[HSE06 hybrid DFT] h-boron nitride, C–Al defect pair (C_B–Al_B), q = +1, C1, experimental lattice constants: average distance between the defect C atom and 2 neighboring N atoms = 1.347 angstrom
[binary-encounter-Bethe (BEB) theory on G0W0 levels//ωB97X-D3(BJ)] gaseous SiCpH3, name: (cyclopentadienyl)silane (remark: not checked against measurements): Maxwell-averaged electron ionisation rate coefficient ⟨σv⟩ at Te = 2 eV = 5.5e-16 m³/s, Maxwell-averaged electron ionisation rate coefficient ⟨σv⟩ at Te = 3 eV = 4e-15 m³/s, Maxwell-averaged electron ionisation rate coefficient ⟨σv⟩ at Te = 5 eV = 2.5e-14 m³/s, Maxwell-averaged electron ionisation rate coefficient ⟨σv⟩ at Te = 10 eV = 1.2e-13 m³/s
[LAK with a full core hole on r2SCAN geometries] reduced-density amorphous InGaZnO₄ (ρ = 4.75 g cm⁻³), O atom (neighbours Zn at 2.08 Å (which has 4 O), In at 2.08 Å (5 O), In at 2.12 Å (4 O), Ga at 2.12 Å (5 O)), sample 6, generated by quenching, no defect introduced, smeared by 1 eV, energy axis anchored to the peak position measured for ZnO (remark: not checked against measurements; a learned potential made the glass): O K-edge σ_abs at peak 1 of 4 = 0.84 Mb, O K-edge XAS peak cross-section (peak 2 of 4) = 0.75 Mb, O K-edge absorption cross section at the 3rd of 4 peaks = 0.46 Mb, maximum cross-section of the 4th of 4 peaks in the O K-edge absorption spectrum = 0.35 Mb
[a mean-field microkinetic model on optB88-vdW//rev-vdW-DF2 (worse than guessing on published processes)] thermal ALD of Ni on Ni(111) using sequential pulses of Ni(acac)2, O₃ and H₂, doses: 10 Pa for 2 s then 100 Pa for 10 s then 100 Pa for 10 s, with 5 s purges, acac: acetylacetonate (remark: this model missed its lab check; the model has no sink for the precursor's carbon, so any that stays limits growth): ALD window lower temperature limit, 50–400 °C scan = 125 °C
[rev-vdW-DF2] SiH₃Cl adsorbed on Si-terminated Mo₃Si(110) with 8.9 × 10¹⁴ atoms/cm² of predeposited Si, cell cross-section 1.35 nm^2 (remark: this method missed its lab check on clean surfaces; it binds differently on the clean surface): weakening of adsorption relative to the clean surface (positive if weaker) = 1.17 eV
[r2SCAN meta-GGA] platinum monosilicide (PtSi) [Pnma, #62], cleavage fracture on (011) planes, MnP-type cell with c > a > b, cleaved at a 1.03 Å layer spacing, leaving Si atoms topmost on each face (remark: in r2SCAN the structure is unstable, or nearly so, even before it's strained): rigid-body separation energy E_sep at a crack opening of 1.4 Å = 2.265 J/m^2, rigid-body separation energy E_sep at a crack opening of 1.9 Å = 2.555 J/m^2, rigid-body separation energy E_sep at a crack opening of 2.6 Å = 2.743 J/m^2, rigid-body separation energy E_sep at a crack opening of 3.6 Å = 2.854 J/m^2, decohesion energy for complete rigid separation = 2.874 J/m^2
[RPBE//rev-vdW-DF2] the reaction CH3CH2I* → CH2CH2I* + H* on Mo(110) precovered with 2.3 acac per nm², 1.75 nm² cell, acac: acetylacetonate (remark: the layer has a lower arrangement that the search missed; the path may rise further; any barrier to entering the layer is left out; only an estimate, as no saddle converged; a reactant or product has no intact minimum; further bonds break past the saddle): transition-state energy relative to the gas-phase reactant = 1.02 eV
[HSE06 ΔSCF on r2SCAN+rVV10 geometries] hydroxylated wz-ZnO(0001) (5.6 μ-OH nm⁻²), surface O atom (bonded to H and Zn, and to B of the adsorbate; donating an H bond to O; 0.6 Å above the adsorbate-free surface's top heavy atom) beside intact adsorbed BF3, adsorption density 0.92 nm⁻² (remark: its lab check passed, but had no case like this; the slab has an unscreened polarization field; the slab's own field lowers the top's lines by roughly 0.2 eV against the substrate's; a bond of the surface opens): binding energy Eb of the oxygen 1s level with respect to the vacuum level of the surface without adsorbates (calibrated to one measured line) = 534.96 eV, XPS chemical shift of O 1s from the substrate component = 1.85 eV
[HSE06 ΔSCF on r2SCAN+rVV10 geometries] bare Ge(100) p(2×2) surface with tilted dimers, Si atom (in Cl3Si; bonded to 3 Cl, and to Ge of the surface; one of 2 alike) of the adsorbed product of the step Si2Cl6 → SiCl3* + SiCl3* (SiCl3 = trichlorosilyl), adsorption density 0.78 nm⁻² (remark: not checked against measurements; the product may have lower forms): Si 2p3/2 core-level shift with respect to Si bound to 3 Cl and another Si in gaseous Si₂Cl₆ = -2.29 eV
[HSE06 on r2SCAN+rVV10 geometries] Hf₀.₅Zr₀.₅O₂ (polar orthorhombic Pca2₁) doped with Li on 6.25% of the cation sublattice and charge-balanced by vacancies on 4.69% of O sites, cell relaxed to zero stress, single Hf₁₅Zr₁₅Li₂O₆₁ SQS, all units switched together through Pbcm, oxygen penetrating the cation planes (remark: the polar phase is strongly distorted): calculated Eg (at the transition state) = 4.92 eV
[harmonic transition-state theory on RPBE//rev-vdW-DF2] reaction Ni(CH₂CHCH₂)₂* → Ni(CH₂CHCH₂)(CH₂CCH₂)* + H* on Ni-terminated δ-Ni₂Si(100) (axes b < a < c) precovered with 13.4 Si per nm², cell cross-section 1.05 nm^2 (remark: the barrier may be far too high, as the path may not begin at the reactant's lowest pose; the surface itself rearranges; DFT didn't follow the whole path; may be too fast, as any rise to the separated fragments isn't counted): reactive sticking coefficient at 300 °C (log10) = -7.1
[HSE06-D3(BJ)//r2SCAN+rVV10 with a ωB97M-V cluster correction] Si(111) with a monolayer of H (one on each outermost Si atom), etch step (*Si)3SiH + Br(g) → (*Si)3Si• + HBr(g) (Br• taking H), supercell cross-section 1.15 nm² (remark: r2SCAN+rVV10 missed its lab check on barriers; a barrierless path may exist; semilocal DFT tends to lower or remove radicals' barriers; the saddle may be that of another motion): reaction barrier relative to the initial structure of the pathway = 0.00 eV